Calculated properties

1. rutile (TiO₂), W at the Ti position (W_Ti), charge +1, spin 1/2, about D2h symmetry, nucleus: Ti with 6 O at 1.94 to 2.00 Å, 3.6 Å from the atom with the most spin, mean of 4 alike: PBEsol on HSE06 geometries (remark: not checked against measurements) CQ(⁴⁷Ti) -15.3 MHz